| Compound | Symmetry | Method | Hyperbolic spectral bandwidth Δ(ħω) [eV] | Mean imaginary part of the interband dielectric function from 800 to 2500 nm |
|---|---|---|---|---|
| Rh$_3$IrSn$_4$ | Pm, monoclinic | DFT (r2SCAN) | 0.00 | 19 |
| ZnIn$_2$Ga$_9$ | P4/mmm, tetragonal | DFT (r2SCAN) | 0.00 | 90 |
| Ag5Se2S | Imm2 | DFT (r2SCAN) | 0.00 | 6.8 |
| Ca3Ag8Bi | R3m | DFT (r2SCAN) | 0.00 | 54 |
| Ir2SnSi | Pmmn | DFT (r2SCAN) | 0.00 | 17 |
| LaHfIn$_6$ | P4/mmm, tetragonal | DFT (r2SCAN) | 0.00 | 44 |
| BiAlAsO$_6$ | P$\bar{3}$1c, trigonal | DFT (r2SCAN) | 0.04 | 0.50 |
| Ag2Ga2Sn | P4/mbm | DFT (r2SCAN) | 0.00 | 88 |
| SrAu$_8$Bi$_3$ | R3m, rhombohedral | DFT (r2SCAN) | 0.00 | 41 |
| Ca$_2$Ag$_6$Ga$_3$ | P$\bar{6}$2m, hexagonal | DFT (r2SCAN) | 0.00 | 39 |
| MgHf$_2$Nb$_3$N$_6$ | C2/m, monoclinic | DFT (r2SCAN) | 0.60 | 29 |
| La$_3$ScSe$_4$ | Cmmm, orthorhombic | r²SCAN+rVV10 | 0.00 | 5.3 |
| Nb$_2$Rh$_9$Cu | P4/mmm, tetragonal | DFT (r2SCAN) | 0.00 | 66 |
| PdAuZn$_4$ | C2/m, monoclinic | DFT (r2SCAN) | 0.00 | 21 |
| Hf$_4$GaSiC$_2$ | P$\bar{6}$m2, hexagonal | DFT (r2SCAN) | 0.00 | 29 |
| Ba2PtZn3Ga4 | P-4m2 | DFT (r2SCAN) | 0.00 | 35 |
| MgZrPt$_2$Zn$_2$ | P$\bar{3}$m1, trigonal | DFT (r2SCAN) | 0.00 | 33 |
| Li$_5$Au$_5$Ge$_2$ | R$\bar{3}$m, rhombohedral | DFT (r2SCAN) | 0.00 | 31 |
| La$_6$CO$_5$ | C2/m, monoclinic | DFT (r2SCAN) | 0.00 | 3.0 |
| Sc$_4$RhPd$_2$Au | R$\bar{3}$m, rhombohedral | DFT (r2SCAN) | 0.00 | 21 |
| SrZn6Ga4 | P-6m2 | DFT (r2SCAN) | 0.00 | 74 |
| Sr$_2$Au$_3$In$_4$Bi | P$\bar{4}$m2, tetragonal | DFT (r2SCAN) | 0.00 | 45 |
| BaPdBi2 | Cmcm | r²SCAN+rVV10 | 0.00 | 26 |
| Zn2GaAl9 | P4/mmm | DFT (r2SCAN) | 0.00 | 55 |
| Ca$_2$NiPt$_3$Sb$_4$ | P$\bar{4}$m2, tetragonal | DFT (r2SCAN) | 0.00 | 31 |
| Y$_3$Pd$_3$Ga | C2/m, monoclinic | DFT (r2SCAN) | 0.00 | 38 |
| Ba2SrPd | Immm | r²SCAN+rVV10 | 0.00 | 27 |
| Sr2Ir3ZnSi4 | P-4m2 | DFT (r2SCAN) | 0.00 | 43 |
| Ca$_3$Pt$_4$As$_4$ | Pmmm, orthorhombic | DFT (r2SCAN) | 0.00 | 25 |
| ScNi$_2$In | P6$_3$/mmc, hexagonal | DFT (r2SCAN) | 0.00 | 29 |
| Y$_4$Mg$_3$Fe | P4/mmm, tetragonal | DFT (r2SCAN) | 0.00 | 27 |
| Nb3In | P4/mmm | DFT (r2SCAN) | 0.00 | 45 |